Simulation summary

Within PBE0-D3(BJ)/SMD//B3LYP-D4, the aqueous cleavage of the Si-C bond of Si(OH)$_3$-CF$_3$ (a cluster model of a low-k film, as made or after a plasma) by acid hydrolysis with H$_3$O⁺ (3 additional explicit water molecules, 1 M etchant, associative mechanism) (remark: this method missed its lab check; probably too high, as the hydronium must stay beside the bond) is found to have a reactant-complex free energy at 25 °C, referenced to the free reactants of 25.2 kJ/mol, a ΔG‡(TS1) vs. separated reactants (Si–O formation + H transfer, 25 °C) of 104.3 kJ/mol, a ΔG(INT) vs. separated reactants (adduct, 25 °C) of 87.7 kJ/mol, a G$_{rel}$ of TS2 (Si–C scission + 2 H transfers, 25 °C, zero at isolated reactants) of 153.5 kJ/mol and a relative free energy of the product complex (PC) at 25 °C, with the sum of the isolated reactants set to zero of -71.0 kJ/mol.
An In atom (bonded to 6 O; to 5 O without the defect; 2.85 Å from the defect) at interstitial H (charge -1; as a hydroxyl; nearest metals In at 2.6 Å, Zn at 2.8 Å, In at 2.8 Å, In at 2.9 Å and In at 3.0 Å) in a-In–Ga–Zn–O with cation ratio In:Ga:Zn = 3:1:1 was studied in LAK on r2SCAN geometries (remark: such values missed their lab check, which had only other elements; a learned potential made the glass; it may ionize in a larger cell; metals trap two of the electrons, and in HSE06 such forms are almost never as stable as charge +1; includes a lasting rearrangement of the glass), where its ¹¹⁵In quadrupolar coupling constant C_Q equals -227 MHz.
An F atom (in C4F6; bonded to C; F-C 1.31 Å; one of 3 alike) of reacted hexafluorobutadiene (inserted into a surface Ge-Si bond) on Si0.5Ge0.5(100), with OH on each dimer's Si and H on its Ge, on alternate sides of the row (coverage 0.82 per nm²) was studied in r2SCAN on r2SCAN+rVV10 geometries (remark: one random arrangement of the alloy; other products may be lower; less sure, as electrons probably drifted into a level that the hole pulls down), where its Q$_{Bader}$ of F (final state, incl. core-hole charge) equals 0.07 e and its Bader electron gain ΔN of the adsorbate in response to core ionization (overestimates the transferred charge) equals 0.25.
Within HSE06 on r2SCAN geometries, an O atom (bonded to 4 In; 3.80 Å from the defect) at an O vacancy (charge 0; the missing O was bonded to 2 In and 1 Ga; nearest metals Ga at 1.6 Å, In at 1.9 Å, In at 2.6 Å, Ga at 3.1 Å and In at 3.6 Å) in amorphous indium-gallium oxide (2:1 In:Ga) (remark: such values missed their lab check; a learned potential made the glass) is found to have a ¹⁷O quadrupolar coupling constant C_Q of 4.07 MHz.
A periodically ordered alloy containing 1 Mn_Ga per 8 Ga lattice sites in gallium arsenide (GaAs) (F$\bar{4}$3m, No. 216) (Ga$_7$MnAs$_8$ (F$\bar{4}$3m), uncharged cell, stretched in the [111] direction with all other strains free to relax) was studied in r2SCAN, where its shortest Ga–As bond length at peak stress among bonds present in the unstrained crystal equals 2.45 angstrom, its d$_{max}$(Ga–As) at peak stress over pairs that are neighbors at zero strain equals 2.89 angstrom, its shortest Mn–As bond length at peak stress among bonds present in the unstrained crystal equals 2.54 angstrom and its d$_{max}$(Mn–As) at peak stress over pairs that are neighbors at zero strain equals 2.71 angstrom.
A periodically ordered alloy containing 1 B_In per 8 In lattice sites in indium phosphide (InP) (F$\bar{4}$3m, No. 216) (charge-neutral In$_7$BP$_8$ cell with F$\bar{4}$3m symmetry, sheared on the (111) plane in the [11$\bar{2}$] direction, remaining stresses relaxed to zero) was studied in r2SCAN, where its interatomic distance of the most elongated In-P neighbor pair at 17.5% applied shear strain equals 2.711 angstrom, its interatomic distance of the most elongated In-P neighbor pair at 21% applied shear strain equals 2.735 angstrom, its interatomic distance of the most elongated In-P neighbor pair at 24.5% applied shear strain equals 2.764 angstrom, its interatomic distance of the most elongated In-P neighbor pair at 28% applied shear strain equals 2.799 angstrom and its interatomic distance of the most elongated In-P neighbor pair at 29.8% applied shear strain equals 2.880 angstrom.
Within r2SCAN+rVV10//rev-vdW-DF2, the decomposition of CH$_3$CH(CH$_3$)OH* into CH$_3$C(CH$_3$)OH* and H* over Ir(111) with MeCp preadsorbed at 1.9 × 10¹⁴ cm⁻² (lateral cell area: 1.61 nm²) (remark: the same calculation in rev-vdW-DF2 missed its lab check on clean surfaces' barriers) is found to have a reaction barrier measured from the adsorbed reactant of 0.66 eV.
loss of the CH$_3$C(CH)C(CH$_2$)CH$_3$ ligand from adsorbed Ru(CH$_3$C(CH)C(CH$_2$)CH$_3$)(CO)$_3$, giving Ru(CO)$_3$* + CH$_3$C(CH)C(CH$_2$)CH$_3$*, on Ru(0001) was studied in harmonic transition-state theory on optB88-vdW//rev-vdW-DF2 (remark: the same calculation in rev-vdW-DF2 missed its lab check on barriers; a ligand is bound by another atom than usual), where its log10 of the reverse reaction rate per site in s⁻¹ at unit coverages and 300 °C equals 8.8.
An ordered monolayer of the thiol C11H22S (R-SH → RS* + H*, R = undec-10-enyl, H* on a surface anion) on unfunctionalized AlN(10$\bar{1}$0) (surface density 4.32 molecules per nm², 2 in each cell) was studied in r2SCAN+rVV10 on rev-vdW-DF2 geometries (remark: not checked against measurements), where its energy change per molecule on reaction of the gas with the uncoated surface (negative if energy is released) equals -3.95 eV.
An In atom (bonded to 6 O at 2.07 to 2.28 Å) in amorphous indium-zinc oxide (5:1 In:Zn) (quenched, defect-free, sample ID 3) was studied in HSE06 on r2SCAN geometries (remark: such values missed their lab check, which had only other elements; a learned potential made the glass; the sign means little, as η is near 1), where its ¹¹⁵In quadrupolar coupling constant C_Q equals 154 MHz.
Within rev-vdW-DF2, an ordered monolayer of the phosphonic acid C12H11O3P (R-PO(OH)2 → RPO3H* + ½ H2, R = biphenyl-4-yl) on pristine Ta(110) (surface density 4.35 molecules per nm², 2 in each cell) (remark: not checked against measurements) is found to have an energy change per molecule on reaction of the gas with the uncoated surface (negative if energy is released) of -3.54 eV, a reaction energy per unit area relative to the uncoated surface and gas-phase molecules (negative = favorable) of -15.4 eV/nm² and a work function of the surface without the monolayer of 4.98 eV.
Within rev-vdW-DF2, the elementary step H$_2$O(ads) + Br(ads) → HBr(ads) + OH(ads) on tetragonal MoSi$_2$(110) (Mo/Si termination) (remark: not checked against measurements) is found to have a surface reaction energy ΔE, each adsorbate in its own cell of 0.87 eV.
An O atom (bonded to 3 In; 3.95 Å from the defect) at an O vacancy (charge +2; the missing O was bonded to 4 In; nearest metals In at 2.4 Å, In at 2.4 Å, In at 2.4 Å, In at 2.5 Å and In at 3.1 Å) in glassy In$_2$O$_3$ was studied in HSE06 on r2SCAN geometries (remark: such values missed their lab check; a learned potential made the glass), where its ¹⁷O quadrupolar coupling constant C_Q equals 4.71 MHz.
Within r2SCAN + transition-state theory with r2SCAN vibrations, the Si vacancy on the Si-terminated (001) surface of MnP-type PdSi (unreconstructed surface, lowest-energy termination) (remark: this method missed its lab check on pure metals' adatoms; its lowest form is 2 × Si vacancy plus Si adatom; a lower path may exist; a lower form of the defect may exist; may depend on the cell's size; may not be converged with the cell's size; this ideal face wouldn't be stable in equilibrium) is found to have a log10 D$_{defect}$ (cm²/s) at 300 °C, ∥ [010] of -10.7.
gaseous B(NH2)3 (name: triaminoborane) was studied in G0W0@ωB97X-D3(BJ)//ωB97X-D3(BJ) (remark: not checked against measurements), where its binding energy of the occupied level numbered 7 from the HOMO, degenerate sets counted once equals 26.3 eV and its binding energy of the occupied level numbered 8 from the HOMO, degenerate sets counted once equals 27.5 eV.
the gas-phase oxidative addition Ru(Me-amd)2(CO) + CH4 → RuH(Me-amd)2(CH3)(CO) (Me-amd: N,N'-dimethylacetamidinate) was studied in r2SCAN-D4//ωB97X-D3(BJ) (remark: the same calculation in ωB97M-V missed its lab check on transition metals' reaction enthalpies; a species has a lower, rearranged form; the path may end in a higher isomer of the product), where its reaction enthalpy ΔH$_r$ (298 K) equals 61.7 kJ/mol.
gaseous CuCl(CNMe) (name: chloro(methyl isocyanide)copper) was studied in G0W0@ωB97X-D3(BJ)//ωB97X-D3(BJ) (remark: not checked against measurements), where its binding energy of the occupied level numbered 1 from the HOMO, degenerate sets counted once equals 9.2 eV, its binding energy of the occupied level numbered 2 from the HOMO, degenerate sets counted once equals 9.2 eV, its binding energy of the occupied level numbered 3 from the HOMO, degenerate sets counted once equals 10.2 eV, its binding energy of the occupied level numbered 4 from the HOMO, degenerate sets counted once equals 10.7 eV, its binding energy of the occupied level numbered 5 from the HOMO, degenerate sets counted once equals 11.1 eV and its binding energy of the occupied level numbered 6 from the HOMO, degenerate sets counted once equals 14.2 eV.
Within optB88-vdW//rev-vdW-DF2, the reaction Al(CH3CH(CH2)CH3)2(dmap)* → Al(CH3CH(CH2)CH3)2* + dmap* on Al-terminated Ni2Al3(10-11) (dmap: 1-dimethylamino-2-propoxide) (remark: the same calculation in rev-vdW-DF2 missed its lab check) is found to have a reaction barrier measured from the adsorbed reactant of 0.63 eV and an energy of the activated complex relative to the reactant in the gas phase of -1.53 eV.
Within r2SCAN on HSE06 geometries, a Cu dopant on a Ga site in cubic gallium phosphide (charge 0, spin 1, about C3v symmetry, nucleus: Ga with 4 P at 2.34 to 2.37 Å, 3.8 Å from the atom with the most spin, mean of 3 alike) (remark: sensitive to the k-mesh) is found to have a net spin within the atom's Voronoi cell of 0.011 electrons.
a superlattice of alternating (001) layers of anatase TiO$_2$ and SiO$_2$ (alternating 2 and 1 cation layers, stress-free, space group C2/c, axes of the ideal anatase cell with a ≤ b) was studied in PBEsol on r2SCAN+rVV10 geometries (remark: this method missed its lab check), where its optical dielectric constant ε$_{opt}$ (E ∥ a) equals 5.52, its ε^∞_bb equals 5.52 and its electronic (ion-clamped) permittivity along c equals 5.41.
Within PBEsol on HSE06 geometries, a complex of a B antisite on the N site and an Al dopant on a B site in hexagonal boron nitride (at the measured lattice, charge +1, spin 1/2, about Cs symmetry, nucleus: N with 3 B at 1.45 Å, 3.15 Å from the atom with the most spin, mean of 2 alike) is found to have an isotropic hyperfine parameter A$_{iso}$ of ¹⁴N of 2.35 MHz, an axial part b of the ¹⁴N hyperfine interaction (A∥ = a$_{iso}$ + 2b) of 1.16 MHz, a ¹⁴N NQCC of -0.09 MHz and a net spin within the atom's Voronoi cell of 0.022 electrons.
Within HSE06, a complex of a Si antisite on the Hf site and a N dopant on an O site in zircon-type hafnium silicate (charge-state-specific ground-state geometry) (remark: the supercell may bias an open shell's anisotropy; not checked against measurements) is found to have a lowest eigenvalue of the elastic dipole tensor in charge state 0 (positive for lattice expansion) of -21.4 eV, an intermediate eigenvalue of the elastic dipole tensor in charge state 0 (positive for lattice expansion) of -17.3 eV and a largest principal value of the elastic dipole tensor in charge state 0 (positive for lattice expansion) of 2.8 eV.
A surface Si atom (bonded to H and 2 Si, and to C of the adsorbate; 1.6 Å below the adsorbate-free surface's top heavy atom) beside reacted hexafluoroacetylacetone (enol) (inserted into a surface Si-Si bond) on Si(100)-(2×1) with every dimer capped by one NH$_2$ and one H, the NH$_2$ groups aligned on one side of the row (surface concentration Γ = 0.85 nm⁻²) was studied in PBEsol ΔSCF on r2SCAN+rVV10 geometries (remark: its lab check passed, but had no case like this; other products may be lower), where its Si 2p3/2 BE (vs. E$_{vac}$ of the adsorbate-free surface, one-point calibration to experiment) equals 104.12 eV and its Si 2p3/2 CLS relative to the substrate component equals 0.73 eV.
a near-interface H_i at the InP(001)/pseudomorphic In$_{0.5}$Ga$_{0.5}$As interface (3.1 Å into the In$_{0.5}$Ga$_{0.5}$As layer from interface 1, coordination 1 As (q = +1) and 1 Ga (q = -1)) was studied in TASK (remark: one site in one model; a metastable level in HSE06; the same calculation in HSE06 missed its lab check), where its 0/-1 CTL relative to the In$_{0.5}$Ga$_{0.5}$As VBM equals 0.27 eV.